First-principles data

DFT (PBE) run on GaIn2AsSb2 [P3m1], tin dopant on an antimony site (next to 1 Ga and 3 In), 1-in-8 replacement finished: computed gap between filled and empty levels = 0.000 eV